Simulation summary

ωB97M-V//ωB97X-D3(BJ) run on gaseous YF3, name: yttrium trifluoride finished: energy of the optimised cation relative to the vertically ionised molecule = -1.14 eV, E(anion//anion) − E(anion//neutral) = -0.21 eV
ωB97M-V//ωB97X-D3(BJ) run on gaseous GeMe3(vinyl), name: trimethyl(vinyl)germane finished: energy of the optimised cation relative to the vertically ionised molecule = -0.58 eV
ωB97M-V//ωB97X-D3(BJ) run on gaseous TaCpCl4, name: tetrachloro(cyclopentadienyl)tantalum finished: energy of the optimised cation relative to the vertically ionised molecule = -0.79 eV, E(anion//anion) − E(anion//neutral) = -0.23 eV
ωB97M-V//ωB97X-D3(BJ) run on gaseous AgS, name: silver monosulfide finished: energy of the optimised cation relative to the vertically ionised molecule = -0.05 eV, E(anion//anion) − E(anion//neutral) = -0.01 eV
ωB97M-V//ωB97X-D3(BJ) run on gaseous SnMe2F, name: fluorodimethyltin finished: energy of the optimised cation relative to the vertically ionised molecule = -1.03 eV, E(anion//anion) − E(anion//neutral) = -0.58 eV
ωB97M-V//ωB97X-D3(BJ) run on gaseous HfF4(C2H4), name: (ethylene)tetrafluorohafnium finished: E_cation(relaxed, weakly bound fragments) − E_cation(neutral geometry) = -1.46 eV
ωB97M-V//ωB97X-D3(BJ) run on gaseous ZnEt2(NCMe), name: (acetonitrile)diethylzinc finished: energy of the optimised cation relative to the vertically ionised molecule = -0.82 eV
ωB97M-V//ωB97X-D3(BJ) run on gaseous Ga(acac), name: (acetylacetonato)gallium finished: energy of the optimised cation relative to the vertically ionised molecule = -0.68 eV
ωB97M-V//ωB97X-D3(BJ) run on gaseous SiMe3(OiPr), name: isopropoxytrimethylsilane finished: energy of the optimised cation relative to the vertically ionised molecule = -0.41 eV
ωB97M-V//ωB97X-D3(BJ) run on gaseous CrBr3, name: chromium tribromide (remark: a ground state's spin is unsure; spin-contaminated) finished: energy of the optimised cation relative to the vertically ionised molecule = -0.16 eV
ωB97M-V//ωB97X-D3(BJ) run on gaseous OsCp, name: (cyclopentadienyl)osmium (remark: a structure keeps a stray imaginary mode) finished: energy of the optimised cation relative to the vertically ionised molecule = -0.01 eV
ωB97M-V//ωB97X-D3(BJ) run on gaseous Ta(NtBu)(NEtMe)2, name: (tert-butylimido)bis(ethylmethylamido)tantalum finished: E(cation//rearranged cation) − E(cation//neutral) = -0.63 eV, E(anion//anion) − E(anion//neutral) = -0.05 eV